the reaction Ru(C6H6)(chd)* → Ru(cyclo[CH2CHCHCHCHCH])(C6H6)* + H* on Ru(0001) precovered with 1.3 chd per nm², 1.59 nm² cell, chd: 1,3-cyclohexadiene by harmonic transition-state theory on optB88-vdW//rev-vdW-DF2 (remark: the same calculation in rev-vdW-DF2 missed its lab check on clean surfaces' barriers; the search may have missed a lower arrangement of the layer; may be too fast, as any rise to the separated fragments isn't counted) -> log10 of the forward rate constant in s⁻¹ at 200 °C 5.0, log10 of the forward rate constant in s⁻¹ at 300 °C 6.4, log10 of the forward rate constant in s⁻¹ at 400 °C 7.4
cyclo[CCH(O)CH₂CH₂CCHCH₂CH₂]_ads → cyclo[CCH(O)CH₂CH₂CCHCH₂CH]_ads + H_ads at the iridium (111) surface by harmonic transition-state theory on RPBE//rev-vdW-DF2 -> log10 of the forward rate constant in s⁻¹ at 200 °C 11.4, log10 of the forward rate constant in s⁻¹ at 300 °C 11.7, log10 of the forward rate constant in s⁻¹ at 400 °C 11.9, log10 of the reverse rate constant in s⁻¹ at 300 °C, per site at unit coverages 6.0
(CH₃)₃CNH₂* dissociation to CH₃C(CH₂)(CH₃)NH₂* + H* on NH/Rh(111) with 7.9 NH species/nm², surface cell area 1.01 nm² by harmonic transition-state theory on rev-vdW-DF2 (remark: this method missed its lab check on clean surfaces' barriers; the layer rearranges into a higher form than its reference, and a lower one may exist; may be too fast, as any rise to the separated fragments isn't counted) -> log10 of the forward rate constant in s⁻¹ at 200 °C -4.1, log10 of the forward rate constant in s⁻¹ at 300 °C -1.4, log10 of the forward rate constant in s⁻¹ at 400 °C 0.5, log10(s_r) at 300 °C, with s_r the reactive sticking coefficient without blocking by the layer -13.7
decomposition of adsorbed Mo(CH₂CHCH₂)(CH₂CHCH) to adsorbed Mo(CH₂CHCH₂) and adsorbed CH₂CHCH on the Mo(110) surface by harmonic transition-state theory on r2SCAN+rVV10//rev-vdW-DF2 (remark: the same calculation in rev-vdW-DF2 missed its lab check on barriers; the barrier may be too low, as DFT didn't follow the whole path) -> log10 of the forward rate constant in s⁻¹ at 200 °C 3.2, log10 of the forward rate constant in s⁻¹ at 300 °C 4.9, log10 of the forward rate constant in s⁻¹ at 400 °C 6.1, log10 of the reverse rate constant in s⁻¹ at 300 °C, per site at unit coverages 4.8